{"formula": "TaWC2", "sg": "P4/mmm", "xc": "PET-OMAD-S (machine-learned potential)", "volume [Å³/atom]": 11}
{"formula": "InB3N4", "sg": "P-43m", "xc": "GGA-PBEsol", "volume [Å³/atom]": 8}